Computed values

ThGa (No. 221) was studied in PET-OMat-S (machine-learned potential), where its ΔEf equals -0.36 eV/atom. Within PW91, AgAlPt3O8 (No. 160) is found to have a ΔEf of -0.82 eV/atom. Ta2VC3 (C2/c) was studied in DFT-r2SCAN, where its ΔEf equals -0.65 eV/atom. 312 MAX phase Ti3C2Sn was studied in PET-OMAD-S (machine-learned potential), where its ΔEf equals -0.89 eV/atom. BiGaO3 (R-3) was studied in revPBE (remark: doubtful: it relaxed to a cell whose proportions differ from the given one's by over 8%), where its ΔEf equals -1.36 eV/atom. Ta3CP2 (No. 155) was studied in DFT-PBEsol, where its ΔEf equals -0.59 eV/atom. Within PET-MAD-S 1.6 (machine-learned potential), Hf4ZrN5 (Immm) is found to have a ΔEf of -1.93 eV/atom. Within DFT-r2SCAN, NbVC (P3m1) is found to have a ΔEf of -0.55 eV/atom. Within optB88-vdW, Mg14AlCd (No. 187) (remark: doubtful: it includes the strain energy of another functional's geometry) is found to have a ΔEf of -0.01 eV/atom. A freestanding sheet of Mo2TaS5Se was studied in SCAN (remark: doubtful: it includes the strain energy of another functional's geometry), where its ΔEf equals -0.98 eV/atom. PtCd3Se3Te (No. 123) was studied in DFT-PBEsol, where its ΔEf equals -0.26 eV/atom. Within vdW-DF-C09, PbCaZrSnO6 (No. 216) is found to have a ΔEf of -2.49 eV/atom.